Calculated properties

formula; space group; case; theory; orientation-averaged phonon thermal conductivity at 300 K from the Boltzmann transport equation using r²SCAN and a modified mass for one element [W m⁻¹ K⁻¹]; largest eigenvalue of κ_lat (r2SCAN, phonon BTE, T = 300 K, one element's mass altered) [W m⁻¹ K⁻¹]; κ_lat along the lowest-conductivity axis (T = 300 K, BTE, r²SCAN, mass of one atomic species changed) [W m⁻¹ K⁻¹]; ratio of κ_ph along the most conductive direction to that along the least conductive at 300 K with one element assigned a different mass (Boltzmann transport, r²SCAN meta-GGA); isotopically pure average lattice thermal conductivity at 300 K (r2SCAN, BTE, one element's mass changed) [W m⁻¹ K⁻¹]; average frequency-normalised phonon broadening at 300 K from Boltzmann transport in r2SCAN with a modified mass for one element [%]
TbAgTe₂; P2₁2₁2₁, no. 19; temperature: 300, mass of: Te, mass: 79.0; Boltzmann equation in r²SCAN, with Te's mass set to 79; 0.74; 0.77; 0.70; 1.09; 0.75; 5.7
ZrSnSe₂S₂; P-3m1, no. 164; temperature: 300, mass of: Zr, mass: 118.7; Boltzmann equation in r²SCAN+rVV10, with Zr's mass set to 118.7; 8.25; 11.84; 1.07; 11.03; 8.42; 2.9
Cu₄TiTe₄; P-43m, no. 215; temperature: 300, mass of: Te, mass: 79.0; Boltzmann equation in r²SCAN, with Te's mass set to 79; 5.10; 5.10; 5.10; 1.00; 5.13; 1.9
KGaO₂ (potassium metagallate); Pna2₁, no. 33; temperature: 300, mass of: K, mass: 85.5; Boltzmann equation in r²SCAN, with K's mass set to 85.5; 1.57; 1.96; 1.27; 1.54; 1.58; 5.7
LaZnPO; P4/nmm, no. 129; temperature: 300, grain: 20, mass of: O, mass: 8.0; Boltzmann equation in r²SCAN, with O's mass set to 8; 8.83; 11.33; 3.84; 2.95; 8.98; 1.8
BeH₂ (beryllium hydride); I-42d, no. 122; temperature: 300, mass of: Be, mass: 36.0; Boltzmann equation in r²SCAN, with Be's mass set to 36; 18.41; 18.73; 17.77; 1.05; 18.41; 4.0
K₂InSb₂; Pnma, no. 62; temperature: 300, mass of: In, mass: 69.7; Boltzmann equation in r²SCAN+rVV10, with In's mass set to 69.7; 0.33; 0.36; 0.31; 1.17; 0.34; 4.4
PrYO₂Te; P4/nmm, no. 129; temperature: 300, mass of: Y, mass: 165.0; Boltzmann equation in r²SCAN, with Y's mass set to 165; 4.07; 5.48; 1.26; 4.37; 4.10; 2.1
MgRh2O4; P2/m; temperature: 300, grain: 20, mass of: Mg, mass: 40.1; Boltzmann equation in r²SCAN, with Mg's mass set to 40.1; 15.04; 22.57; 5.78; 3.90; 15.23; 1.7
Sm₂OTeF₂; P6₃/m, no. 176; temperature: 300, mass of: Te, mass: 79.0; Boltzmann equation in r²SCAN, with Te's mass set to 79; 2.07; 3.35; 1.43; 2.34; 2.09; 2.7
LiSi₂As₃; Cc, no. 9; temperature: 300, grain: 50, mass of: Si, mass: 72.6; Boltzmann equation in r²SCAN, with Si's mass set to 72.6; 12.36; 14.01; 11.14; 1.26; 12.45; 0.6
Li₂MgPdO₃; Pmmn, no. 59; temperature: 300, mass of: Pd, mass: 24.3; Boltzmann equation in r²SCAN, with Pd's mass set to 24.3; 14.27; 26.52; 6.15; 4.31; 14.66; 1.6
Tl2Ge2Se5; C2/c; temperature: 300, mass of: Tl, mass: 132.9; Boltzmann equation in r²SCAN+rVV10, with Tl's mass set to 132.9; 0.33; 0.37; 0.29; 1.27; 0.33; 3.8
CaBe₂As₂; P-3m1, no. 164; temperature: 300, grain: 50, mass of: Be, mass: 69.7; Boltzmann equation in r²SCAN+rVV10, with Be's mass set to 69.7; 8.32; 9.79; 5.38; 1.82; 8.35; 0.9